Calculated properties

| Formula | Symmetry | Method | Result |
|---|---|---|---|
| Sc4NbN5 | Immm, #71 | DFT (r2SCAN) | permittivity at 633 nm (ε1) -2.6; permittivity at 633 nm (ε2) 4.8 |
| CdSb2O6 | P-31m, #162 | DFT (r2SCAN) | distance to the next valence band 0.05 eV |
| Cu2AsPO7 | Cm, #8 | r2SCAN+U | energy of formation -1.56 eV per atom |
| TaFe4 | I4/m, #87 | DFT (r2SCAN) | states at the Fermi level 0.58 per eV per atom |
| C15H12Br2N2 | P-1, #2 | hybrid DFT (HSE06) | computed least direct gap 4.09 eV; computed band gap with spin-orbit coupling 4.00 eV |
| PdAu2Ga3 | Pmc2_1, #26 | DFT (r2SCAN) | colour CIELAB (L*) 86; colour CIELAB (a*) -1; colour CIELAB (b*) 0.00; colour CIELAB (C*) 1 |
| C14H20Se4 | P2_1/c, #14 | r2SCAN+rVV10 | hole mass (at 8° from c) 2.9 m_e; hole mass (along b) 3.7 m_e; hole mass (at 8° from the normal to the bc plane) 12 m_e |
| Cu2MnTe2 | F-43m, #216 | DFT (r2SCAN) | volume 21.8 Å³ per atom |
| riotintoite (Al(SO4)(OH)·3H2O) | - | r2SCAN+rVV10 | distance to the next valence band 0.00 eV |
| Ag3IrF6 | P2_1/c, #14 | DFT (r2SCAN) | mean Bader basin volume (Ag) 18.4 Å³; mean Bader basin volume (Ir) 13.7 Å³; mean Bader basin volume (F) 12.3 Å³ |
| La2Rh2Sb | Immm, #71 | DFT (r2SCAN) | unscreened plasma energy of free electrons 3.29 eV; least unscreened plasma energy over polarisations 2.19 eV; lowest plasmon 12.09 eV; sunlight absorbed by an opaque piece 49 %; daylight through a 10 nm film 23 %; width of hyperbolic range 0.15 eV |
| BaPd2Bi2 | I4/mmm, #139 | hybrid DFT (HSE06) | computed band gap 0.00 eV |